DFT results

In4AlN5 in Cm
functional: PET-OMat-S+D3(BJ) (machine-learned potential)
minimum optical phonon frequency ω_min at the Γ point (imaginary modes negative): 91.84 cm-1